Calculated properties

Compound & Space group & Case & Theory & Remark & Result \\
\hline
gas-phase dissociation TaCl4(StBu) → TaCl4 + StBu & - & - & ωB97M-V//ωB97X-D3(BJ) & not checked against measurements & bond dissociation energy at 0 K 2.59 eV \\
gaseous SiCl2(NCO) & - & name: dichloro(isocyanato)silicon & PBE0-D3(BJ)//ωB97X-D3(BJ) & not checked against measurements & IP_vert 9.01 eV; adiabatic ionization energy 7.73 eV; vertical first electron affinity 1.79 eV; EA_ad 2.77 eV; negative-ion vertical detachment energy 3.65 eV \\
gas-phase reaction [InBr]2 → 2 InBr & - & - & PBE0-D3(BJ) & - & enthalpy change of dissociation at 298 K 86.2 kJ mol⁻¹; entropy change of the reaction at 298 K and 1 bar 132 J/(mol K) \\
bare Si(100), with buckled dimers (p(2×2)) & - & reaction PH2(tBu) → PH2* + tBu* (PH2(tBu) = (tert-butyl)phosphine), 1.18 nm² cell & HSE06-D3(BJ)//r2SCAN+rVV10 & not checked against measurements & final-state energy with products adsorbed, relative to reactants at infinite separation -3.07 eV \\
gas-phase reaction MgCp(NCO) → MgCp + NCO & - & - & a collision-limit estimate on ωB97M-V//PBE0-D3(BJ) & not checked against measurements & upper-bound log10 k(p→∞) at 200 °C, with k in s⁻¹ -34.5; upper-bound log10 k(p→∞) at 300 °C, with k in s⁻¹ -25.3; upper-bound log10 k(p→∞) at 400 °C, with k in s⁻¹ -18.8 \\
gas-phase DEA reaction C2F + e⁻ → CF⁻ + C & - & parent molecule: fluoroethynyl radical & r2SCAN-D4//ωB97X-D3(BJ) & not checked against measurements & thermochemical threshold at 0 K 4.73 eV \\
hydroxyl-terminated α-Al2O3(0001) (15.3 μ-OH/nm²) & - & band of the Al-O stretch of OH bonded to two Al (mixed with the bend of OH bonded to two Al; motion of the slab's own bonds; 5 modes per cell) at the reacting site before the step O-H* + O-HfCl3* → (O)2HfCl2* + HCl (earlier: HfCl4 binds at O-H and loses Cl as HCl), supercell cross-section 1.4 nm² & rev-vdW-DF2 & such values missed their lab check in r2SCAN+rVV10; less sure, as it couples to atoms that were held & intensity-weighted centroid of the harmonic frequencies 682 cm-1 \\
gas-phase dissociative ionization e⁻ + GaHEt → GaEt⁺ + H + 2 e⁻ & - & - & r2SCAN-D4//ωB97X-D3(BJ) & not checked against measurements & thermochemical threshold at 0 K 9.07 eV \\
amorphous 1:3:2 indium-gallium-zinc oxide & - & Ga atom (neighbours O at 1.79, 1.81, 1.87 and 2.11 Å; nearest metal Ga at 3.13 Å; 3.92 Å from the defect) at an O vacancy (charge +2; the missing O was bonded to 3 Ga; nearest metals Ga at 1.9 Å, Ga at 1.9 Å, Ga at 2.4 Å, Zn at 2.7 Å and Zn at 3.1 Å) & DFT (r2SCAN) & such values missed their lab check; a learned potential made the glass; the sign means little, as η is near 1 & nuclear quadrupole coupling constant C_Q of ⁷¹Ga 25.0 MHz; EFG tensor asymmetry 0.97 \\
Al3Ta(001) slab & I4/mmm & outer planes as cut: AlTa/Al2/AlTa/Al2 at depths of 0.0/2.1/4.3/6.4 Å, axes: 3.8 × 3.8 × 8.6 Å & optB88-vdW//rev-vdW-DF2 & not checked against measurements & surface energy per unit area (at mid-range chemical potentials) 2.36 J/m2 \\
non-polar orthorhombic (Pbcn) HfO2 with N on 9.38% of the anion sites and compensating vacancies on 4.69% of the O sites & - & Hf32O55N6 supercell, zero stress & DFT (r2SCAN) & not checked against measurements & pseudocubic short-axis length 4.987 angstrom; intermediate axis length of the pseudocubic unit cell 5.242 angstrom; long-axis lattice parameter of the pseudocubic cell 5.685 angstrom \\
InGaZnO4 in a low-density amorphous state at 5.24 g/cm³ & - & O atom (bonded to 1 In, 2 Ga and 1 Zn at 1.90 to 2.27 Å), quenched sample no. 6, free of defects & LAK on r2SCAN geometries & such values missed their lab check; a learned potential made the glass & NQCC C_Q for ¹⁷O -3.18 MHz \\